Calculated properties

TiWCa₂O₆ [C2/m, no. 12]; r2SCAN; Ca-site bond length averaged over the 12 nearest neighbours 2.751 angstrom